DFT results

Calculations on a (110)-oriented film of MoPtPd (approximately 11 Å thick, indexed in the ordered unit cell, with Ag on the outermost Pd sites) with GGA-PBEsol yield a ⟨dNN⟩ of 2.642 angstrom, a thickness d from the bottommost to the topmost atom of 9.673 angstrom and a nearest-neighbour separation between a substitutional atom and the host film of 2.746 angstrom.

With r²SCAN, we obtain for the (0001) surface of hexagonal La3Co3Bi (P63/m) (slab thickness = 10.6 Å) a ⟨dNN⟩ of 2.588 angstrom, a slab thickness d between the centres of the outermost atoms of 9.116 angstrom and a minimum distance between any two atoms of 2.253 angstrom.

Calculations on a 2D sheet of tetragonal Nb3Se2 (I4/mmm) (2L) with r2SCAN+D3(BJ) yield a ⟨dNN⟩ of 2.706 angstrom, a thickness d from the bottommost to the topmost atom of 13.99 angstrom and a mean interlayer d-spacing of 8.434 angstrom.

Calculations on a (11-20)-oriented film of In3Te2 (~9 Å thick, outermost In replaced by Sc) with GGA-PBEsol yield a ⟨dNN⟩ of 2.926 angstrom, a thickness d from the bottommost to the topmost atom of 7.034 angstrom and a nearest-neighbour separation between a substitutional atom and the host film of 2.833 angstrom.